Calculated properties

Ag_3 cluster on the clean InP(110) surface (lowest heaped or upright form) was studied in r2SCAN+rVV10, where its shortest intracluster Ag–Ag distance equals 2.65 Å, its closest contact with a surface P atom equals 2.37 Å, its Bader net charge on the supported cluster (positive = electron-deficient) equals 0.05 e, its net spin magnetization of the cluster by Hirshfeld partitioning equals 0.6 μB and its E_adh, frozen free-cluster reference (positive = bound) equals 2.86 eV. Within DLPNO-CCSD(T)/CBS//B3LYP-D4 plus ωB97M-V/SMD solvation, the aqueous cleavage of the Si-C bond of Si(OH)3-CH=CH2 (a cluster model of a low-k film, as made or after a plasma) by HF2⁻ (3 further explicit waters, etchant at 1 mol/L, associative path) (remark: this method missed its lab check) is found to have a Gibbs free energy barrier at 25 °C (largest rise from the reactants or any preceding minimum) of 123.5 kJ/mol and a decadic logarithm of the Eyring–Polanyi rate per bond in s⁻¹ at 25 °C with etchant at 1 mol dm⁻³ of -8.9. The reaction 1/2 Cl2(g) → Cl(surface) on Mo(110) slab, initially bare, with Cl surface coverage of 3.6 atoms per square nanometre (0.84 nm² cell) was studied in r2SCAN+rVV10 (remark: this method missed its lab check), where its coverage-averaged reaction energy, 0 → this coverage equals -3.29 eV and its mean energy of reaction for raising the coverage from 1.2 per nm² to this value equals -3.29 eV. Within PBEsol on r2SCAN geometries, one Ba atom dissolved in the fluorosilicate dielectric (SiOF) with 7% F (charge 0, mean over cells' lowest sites) (remark: not checked against measurements; the glass is a bond-switching model) is found to have a dissolution energy relative to bulk Ba of -0.86 eV and an E_sol (ref. free Ba atom) of -2.98 eV. Within harmonic transition-state theory on rev-vdW-DF2, the reaction TiCpCl* → TiCl* + (Cp)* on N/Ti-terminated TiN(100) (remark: this method missed its lab check on barriers) is found to have a log10(k_f/s⁻¹) at 200 °C of -8.2, a log10(k_f/s⁻¹) at 300 °C of -4.3, a log10(k_f/s⁻¹) at 400 °C of -1.5 and a log10 of the site-normalized backward rate constant in s⁻¹ at unit coverages, 300 °C of 11.2. polar orthorhombic (Pca21) HfO2 with 50% Zr on the cation sites, the dopants filling adjacent cation planes in turn, normal to the b axis (stress-free, Hf16Zr16O64 cell) was studied in r2SCAN+rVV10, where its theoretical band-gap energy (counting any defect levels) equals 4.66 eV. Within RPBE, diffusion of the Ti vacancy along the coincidence interface of C54 TiSi2(001) with bcc Ta(110) (matched at 6:15 surface cells, rotated by 10.7°, Ta strained by 1.6% and 0.2%, with a the shortest axis and c the longest) (remark: the same calculation in r2SCAN missed its lab check; an idealized interface) is found to have a segregation energy of the defect from the TiSi2 lattice interior (negative = trapped at the boundary) of -2.16 eV. A Ga atom (bonded to 4 O; 3.45 Å from the defect) at interstitial H (charge -1; as H on metal; nearest metals Ga at 1.6 Å, Zn at 1.8 Å, Zn at 2.8 Å, Ga at 2.9 Å and Ga at 2.9 Å) in amorphous Ga-Zn oxide (Ga:Zn = 1:2) was studied in DFT (r2SCAN) (remark: such values missed their lab check; a learned potential made the glass; usually not the lowest form at this charge; the sign means little, as η is near 1), where its gallium-71 quadrupolar coupling C_Q equals 6.8 MHz and its quadrupolar asymmetry equals 0.91. Within harmonic transition-state theory on RPBE//rev-vdW-DF2, the reaction SiHOCH(CH3)2* → SiOCH(CH3)2* + H* on Si-terminated C54-TiSi2(111) is found to have a log10(k_f/s⁻¹) at 200 °C of 6.1, a log10(k_f/s⁻¹) at 300 °C of 7.4, a log10(k_f/s⁻¹) at 400 °C of 8.2 and a log10 of the site-normalized backward rate constant in s⁻¹ at unit coverages, 300 °C of 9.6. Within PBEsol on HSE06 geometries, a Zn dopant on a Ga site in monoclinic gallia (charge +1, spin 1, on the Ga site with 4 O at a mean 1.84 Å, about Cs symmetry, nucleus: Zn with 4 O at 1.85 to 2.01 Å, part of the defect, 2.01 Å from the atom with the most spin) (remark: the isotropic part lacks core polarization) is found to have an isotropic part of the zinc-67 hyperfine coupling of -10.3 MHz and a Zn-67 anisotropic HFCC A_dip (A∥ = A_iso + 2A_dip) of 1.52 MHz. the WF + Cl channel of gas-phase WFCl dissociation was studied in B2GP-PLYP-D3(BJ)//ωB97X-D3(BJ) (remark: not checked against measurements; includes a large, rough spin-orbit shift; a ground state's spin is unsure), where its BDE(0 K) equals 5.00 eV. Within r2SCAN on HSE06 geometries, the W–vacancy complex (W_In–V_Ga) in indium gallium zinc oxide (InGaZnO4) in P2/m, No. 10 (Ga and Zn ordered in rows, charge +2, spin 1, on the In site with 6 O at a mean 2.19 Å, about C1 symmetry, nucleus: O with 2 Ga at 1.89 to 2.17 Å and 2 Zn at 1.98 to 1.99 Å, 4.27 Å from the atom with the most spin) (remark: the sign means little, as η is near 1) is found to have a ¹⁷O C_Q of 2.93 MHz. Within PBE0-D3(BJ)//ωB97X-D3(BJ), the gas-phase EI fragmentation pathway ClO2 + e⁻ → ClO + O⁺ + 2e⁻ (remark: not checked against measurements) is found to have a thermochemical reaction threshold ΔE(0 K) of 16.40 eV. Within DFT (r2SCAN), an O atom (bonded to 1 In and 3 Zn; 3.98 Å from the defect) at interstitial H (charge -1; as a hydroxyl; nearest metals Zn at 2.6 Å, In at 2.7 Å, In at 2.8 Å, Zn at 2.9 Å and Zn at 2.9 Å) in a-InZnO (In:Zn = 1:3) (remark: such values missed their lab check; a learned potential made the glass; it may ionize in a larger cell; metals trap two of the electrons, and in HSE06 such forms are almost never as stable as charge +1) is found to have an oxygen-17 quadrupolar coupling C_Q of -1.85 MHz and a quadrupolar asymmetry of 0.81. (dimethylamino)trimethylsilane adsorbed on 4H-SiC(0001), with one OH on each top Si atom (0.98 nm² cell) was studied in transition-state theory on rev-vdW-DF2//r2SCAN+rVV10 (remark: not checked against measurements; on the hexagonally stacked one of this polytype's two terraces), where its log10 of the rate constant for non-dissociative desorption in s⁻¹ at 150 °C equals 12.5. Within r2SCAN+rVV10, an O atom (in C3H9O3Si; bonded to O and Si; accepting an H bond from O) of the adsorbed product of the step O-SiMe3* + O3 → O-SiMe2(OOOMe)* (earlier: SiMe3(NMe2) binds at O-H and loses NMe2 as HNMe2) on (101) face of alpha-cristobalite SiO2 carrying 4.9 hydroxyls per square nanometre as single silanols (coverage 0.61 per nm²) (remark: the product may have lower forms) is found to have a bond distance R(O–O) of 1.46 Å, an O–Si bond length of 1.71 Å, a H···acceptor distance of the hydrogen bond accepted from O of 1.93 Å and a z coordinate relative to the highest non-hydrogen atom of the slab without adsorbate of 2.0 Å.